## LiZn₂GaSe₄ (space group #121)
G0W0@r2SCAN results
one-shot GW band gap: 3.25 eV

## Ta₄GaC₃ (space group #194)
PBEsol results
ρ: 13.77 g/cm³
ΔE vs. competing phases: -10 meV atom⁻¹
N(EF): 0.30 per eV per atom

## Sr₉Sn₃O₂ (space group #164)
r2SCAN results
V/N: 30.6 Å3/atom

## hexagonal ZnSe, point defect Na_Zn
r2SCAN, against HSE06's band edges results
acceptor energy level EA measured from the top of the valence band: 0.22 eV
deepest defect level measured from the nearest band edge: 0.22 eV

## SrNdCuS₃ (space group #62)
r2SCAN results
remark: 4f moments left out
magnetic moment: 0.00 Bohr magnetons per atom

## Hg₈Cd₃AuTe₈S₄ (space group #8)
r2SCAN+rVV10 results
ρ: 7.40 g/cm³
ΔE vs. competing phases: 83 meV atom⁻¹
atomisation energy per atom: 2.15 eV atom⁻¹
N(EF): 0.25 per eV per atom

## Ba₂ZnSe₃ (space group #62)
r2SCAN+rVV10 results
incompressibility: 42 GPa

## Mg3CdSe4 (space group P-43m), interstitial Cd
r2SCAN+rVV10 results
Cd–host binding energy for a single guest atom: -2.92 eV
lattice volume expansion due to a single cadmium interstitial: 27.5 Å³
change in total magnetic moment of the cell on adding one Cd atom: 0.00 μ_B

## Bi2O2(SO4) (space group Pnma)
HSE06 results
theoretical VBM–CBM gap: 3.88 eV

## Tb₃Pt₂Si₃ (space group #63), (010) slab
r2SCAN results
γ_surf: 1.08 J/m2

## Hf₃Tc₂Pt (space group #123)
r2SCAN results
γ (most stable face and termination): 1.88 J/m2
work function Φ for the most stable facet and termination: 3.23 eV

## Co₉Ge₄B₂ (space group #121)
r2SCAN results
ρ: 8.73 g/cm³
ΔE vs. competing phases: 25 meV atom⁻¹
atomisation energy per atom: 4.80 eV atom⁻¹
N(EF): 0.40 per eV per atom

## Co2B (space group I4/mcm), (312) surface
r2SCAN results
electron work function: 4.76 eV

## InSn₂Bi (space group #59), (102) slab
RPBE results
electron work function: 3.83 eV

## NaAlTe₂ (space group #122), (110) slab
r2SCAN results
γ_surf: 0.34 J/m2

## CaRh₂B₂ (space group #70), (111) slab, slab: large
RPBE results
O adsorption energy (RPBE): -1.85 eV